Simulation summary

Ga2Al2Te5Se [Cm] | r2SCAN+D3(BJ) | unit-cell edge length a 21.06 Å | cell parameter along the b axis 4.049 Å | cell parameter along the c axis 6.591 Å | D_calc 5.380 g/cm3 | mean nearest-neighbor separation 2.570 Å | interaxial angle β in the conventional cell 90.83 °
La2Rh3Ni [R-3m, no. 166] | r²SCAN | unit-cell edge length a 5.474 Å | cell parameter along the c axis 12.50 Å | D_calc 9.910 g/cm3 | mean nearest-neighbor separation 2.748 Å
ordered HgSe0.4Te0.6 [R3m, no. 160] | r²SCAN | unit-cell edge length a 4.543 Å | cell parameter along the c axis 55.52 Å | D_calc 7.750 g/cm3 | mean nearest-neighbor separation 2.755 Å | minimum first-shell coordination distance d_min of Se 2.670 Å | largest Se–ligand distance in the first coordination shell 2.737 Å
Pb2SSe [I41/amd], at 1 GPa | HSE06 | unit-cell edge length a 6.039 Å | cell parameter along the c axis 12.07 Å | D_calc 7.931 g/cm3 | mean nearest-neighbor separation 2.963 Å | minimum first-shell coordination distance d_min of S 2.944 Å | largest S–ligand distance in the first coordination shell 3.020 Å